Calculated properties

| formula | case | method | remark | result |
|---|---|---|---|---|
| amorphous InGaZnO$_4$ with a surface OH concentration of 6.9 × 10¹⁴ cm⁻² | etch step *In + *OH + HF(g) + HF(g) → *In-F + HF(g) + H2O(g) (HF turning OH into H2O, with a second HF as the proton's relay, with its F going to In), 1.16 nm² cell | HSE06-D3(BJ)//r2SCAN+rVV10 | not checked against measurements; a higher saddle may lie on the way; one patch of a glass that a learned potential made; the saddle covers only a later part of the step; the surface is metastable, as it has a lower form | E$_{TS}$ − E$_{IS}$ 0.12 eV; relative energy of the transition state, with the separated reactants as zero -1.69 eV; highest overall barrier between any state and a later state, with the desorption step counted 1.37 eV |
| a-Al$_2$O$_3$ with an OH site density of 7.2 sites/nm² | reaction [C4H9O3P]H* + Mo(NtBu)2(NMe2)2 → [C4H9O3P]Mo(NtBu)2(NMe2)* + HNMe2 (Mo(NtBu)2(NMe2)2 = bis(tert-butylimido)bis(dimethylamido)molybdenum) at a full inhibitor layer of butylphosphonic acid (bound by BuPO3H2 + OH* → PC4H10O3* + H2O; 5.4 per nm²), 1.11 nm² cell | r2SCAN+rVV10 | not checked against measurements; crowded by its periodic images; one patch of a glass that a learned potential made; the reference layer relaxed to a lower form; the slab has a lower form | surface reaction barrier starting from the adsorbed state 1.17 eV |
| otherwise H-covered Si(001)-2×1 | reaction C2H5* → H* + C2H4(g) (β-hydride elimination; the group's β H atom goes to the Si atom that bore the alkyl) at the two atoms of one dimer (Si-C2H5 and Si-H), 2.36 nm² cell | HSE06-D3(BJ)//r2SCAN+rVV10 | not checked against measurements | activation barrier 3.64 eV; E$_b$,rev referenced to the adsorbed products 2.07 eV |
| α-cristobalite SiO2(101) with 4.9 single silanols per nm² | reaction O-Hf(C5H5)(NMe2)2* + HCOOH → O-Hf(C5H5)(NMe2)(O2CH)* + HNMe2 (co-reactant's ligand exchange; following O-H* + HfCp(NMe2)3 → O-Hf(C5H5)(NMe2)2* + HNMe2; the grafted Hf is bonded to one O of the surface), 1.63 nm² cell | ωB97M-V//r2SCAN+rVV10 | r2SCAN+rVV10 missed its lab check on barriers | barrier height referenced to the adsorbed state 0.08 eV; ΔE‡ measured from the infinitely separated reactants -0.34 eV; E$_b$,rev referenced to the adsorbed products 1.12 eV; energetic span δE, max(E$_j$ − E$_i$) with state j after state i, desorption included 0.66 eV |
| clean TiN(100) surface | reaction EtSH → SEt* + H* (by S-H scission, with the H going to the surface's N; EtSH = ethanethiol), 1.16 nm² cell | rev-vdW-DF2//r2SCAN+rVV10 | r2SCAN+rVV10 missed its lab check on barriers | surface reaction barrier starting from the adsorbed state 0.31 eV; transition-state level, with the zero of energy at the separated reactants -0.44 eV |
| otherwise hydrogen-covered silicon (001)-(2×1) surface | reaction SbH3(g) → SbH2* + H* (dissociative adsorption) at the two atoms of one dimer (bare Ge and bare Ge), 2.36 nm² cell | HSE06-D3(BJ)//r2SCAN+rVV10 with a CCSD(T) cluster correction | r2SCAN+rVV10 missed its lab check on barriers | barrier height referenced to the adsorbed state 0.63 eV; ΔE‡ measured from the infinitely separated reactants -0.20 eV; activation energy of the reverse reaction 2.13 eV |
| OH- and NH-terminated β-Si$_3$N$_4$(0001) (6.0 OH/nm², 6.0 NH/nm²) | reaction OH* + Hacac → acac* + H2O (Hacac = acetylacetone (enol)), 1.50 nm² cell | r2SCAN+rVV10 | this method missed its lab check on barriers; the slab has a lower form | surface reaction barrier starting from the adsorbed state 2.11 eV; transition-state level, with the zero of energy at the separated reactants 1.31 eV |
| AlN(0001), with NH2 on three in four of the top Al atoms and NH3 on the rest | reaction NH2* + AcOH → OAc* + NH3 (AcOH = acetic acid), 1.00 nm² cell | r2SCAN+rVV10 | this method missed its lab check on barriers; a lower path may exist; the polar slab has an unscreened field | surface reaction barrier starting from the adsorbed state 2.76 eV; transition-state level, with the zero of energy at the separated reactants 2.13 eV; highest barrier measured from an on-path minimum 2.89 eV |
| hydrogen-passivated germanium (001) surface with 2×1 periodicity | reaction BCl3(g) + H* → BCl2* + HCl(g) (exchange with a surface group; the two bonds swap partners) at a surface Ge atom, 2.56 nm² cell | ωB97M-V//r2SCAN+rVV10 with a CCSD(T) cluster correction | not checked against measurements | barrier height referenced to the adsorbed state 1.50 eV; ΔE‡ measured from the infinitely separated reactants 1.26 eV; E$_b$,rev referenced to the adsorbed products 1.05 eV; energetic span δE, max(E$_j$ − E$_i$) with state j after state i, desorption included 1.50 eV |
| clean amorphous HfO$_2$ surface | etch step *HfF3 + HF(g) → *HfF3-F + H (on 1 O) (HF splitting its H-F bond; once the site has reacted with 3 HF), 1.19 nm² cell | HSE06-D3(BJ)//r2SCAN+rVV10 | not checked against measurements; a higher saddle may lie on the way; a lower path may exist; one patch of a glass that a learned potential made | E(TS) − E(adsorbed state) 1.36 eV; relative energy of the transition state, with the separated reactants as zero 0.23 eV |
| vitreous Si$_4$O$_5$N$_2$ | reaction Si-N + HF → Si-F + H-N of one molecule with one Si-N bond, at the bond with the lowest transition state found | r2SCAN on r2SCAN+rVV10 geometries | barely checked against measurements; a learned potential made the glass; probably about 0.2 eV too low, to judge by coupled cluster on molecules; the attacked bond doesn't fully break | barrier height from the molecule's lowest-energy configuration adjacent to the bond 0.24 eV |
| otherwise H-covered 4H-SiC(000-1) with bilayer steps | reaction Br* + H* → HBr(g) (recombinative desorption) at an atom of a step's edge and the lower terrace's nearest (Si-Br and C-H), 2.62 nm² cell | r2SCAN+rVV10 | this method missed its lab check on barriers; a spin crossing wasn't calculated | activation barrier 4.13 eV |
| H-precovered Si(001)-(2×1), reaction site excepted, with one Sb atom as the nearest non-bonded top-layer neighbour of like type | reaction Cl* + H* → HCl(g) (recombinative desorption) at neighbouring atoms of two dimers in one row (Si-Cl and Si-H), no H on Sb, 2.36 nm² cell | rev-vdW-DF2//r2SCAN+rVV10 | r2SCAN+rVV10 missed its lab check on barriers | activation barrier 2.76 eV; E$_b$,rev referenced to the adsorbed products -0.17 eV; energetic span δE, max(E$_j$ − E$_i$) with state j after state i, desorption included 3.10 eV |
| clean (110) facet of W | reaction C2H5S* → C2H5* + S* at a full inhibitor layer of diethyl sulfide (bound by Et2S → C2H5S* + C2H5*; 2.7 per nm²), 1.48 nm² cell | RPBE//r2SCAN+rVV10 | r2SCAN+rVV10 missed its lab check on layers' densities and losses | activation energy 0.44 eV |
| amorphous Si2N2O with 1.7 NH2, 3.4 OH and 3.4 NH per nm² | etch step (*NH)2(*O)SiF + HF(g) + H2O(g) → (*NH)(*O)SiF2 + *NH2 + H2O(g) (HF breaking the Si-N back bond, with H2O as the proton's relay), at the Si that starts bonded to F at 1.59, O at 1.64, N at 1.69 and N at 1.71 Å, whose 1.71 Å bond breaks, 1.18 nm² cell | rev-vdW-DF2//r2SCAN+rVV10 | r2SCAN+rVV10 missed its lab check on barriers; its edge-sharing tetrahedra may be unusually reactive; one patch of a glass that a learned potential made; one site of one small amorphous model; the surface is metastable, as it has a lower form | E$_{act}$ (adsorbed reactants → TS) 0.77 eV; transition-state energy minus the sum of the isolated reactant energies -0.37 eV; reverse activation barrier with respect to the adsorbed final state 1.30 eV |
| clean (0001) facet of Co | reaction SiMe2(NMe2)2 → C6H17N2Si* + H* (by C-H scission; SiMe2(NMe2)2 = bis(dimethylamino)dimethylsilane), 0.84 nm² cell | RPBE//r2SCAN+rVV10 | r2SCAN+rVV10 missed its lab check on barriers; crowded by its periodic images | surface reaction barrier starting from the adsorbed state 0.89 eV; transition-state level, with the zero of energy at the separated reactants 1.94 eV |
| clean (111) facet of Cu | reaction Ru(chd)(CO)3 → RuC8H7O2* + H* + CO* (in which further bonds part too; Ru(chd)(CO)3 = tricarbonyl(1,3-cyclohexadiene)ruthenium), 0.88 nm² cell | RPBE//r2SCAN+rVV10 | r2SCAN+rVV10 missed its lab check on barriers; a lower, reacted state exists | surface reaction barrier starting from the adsorbed state 1.51 eV |
| (110) face of molybdenum with 0.5 monolayer of atomic oxygen in a (2×1) superstructure on threefold-coordinated hollow sites | reaction SiMe3(NMe2) → SiMe3* + NMe2* (dissociative adsorption), 1.12 nm² cell | RPBE//r2SCAN+rVV10 | r2SCAN+rVV10 missed its lab check on barriers | barrier height referenced to the adsorbed state 0.93 eV; ΔE‡ measured from the infinitely separated reactants 1.84 eV; activation energy of the reverse reaction 1.34 eV; energetic span of the reaction path (largest rise from any state to a later one) 1.84 eV |
| clean Si(001)-2x1 with its in-plane lattice constant changed by +3.0% | reaction 2 As (top layer) → As2(g) + a dimer vacancy (desorption of a group V dimer) at the two atoms of one dimer (bare As and bare As), 2.51 nm² cell | r2SCAN+rVV10 | not checked against measurements; no saddle was found | E$_a$ from the start of the path 5.36 eV; energetic span δE, max(E$_j$ − E$_i$) with state j after state i, desorption included 5.36 eV |
| Si$_{0.75}$Ge$_{0.25}$(001)-2×1:H | reaction H* + H* → H2(g) (recombinative desorption) at the two atoms of one dimer (Si-H and Si-H), 2.41 nm² cell | RPBE//r2SCAN+rVV10 | r2SCAN+rVV10 missed its lab check on barriers; one random arrangement of the alloy | activation barrier 2.52 eV; E$_b$,rev referenced to the adsorbed products 0.70 eV |
| wurtzite-structure (B4) CoO(0001) with 5.7 bridging OH per nm², standing in for the native oxide of cobalt | reaction O-H* + Hf(OiPr)4 → O-Hf(OiPr)3* + iPrOH (Hf(OiPr)4 = tetraisopropoxohafnium), 1.40 nm² cell | r2SCAN+rVV10 | this method missed its lab check on barriers; includes a rearrangement of the surface | surface reaction barrier starting from the adsorbed state 0.50 eV |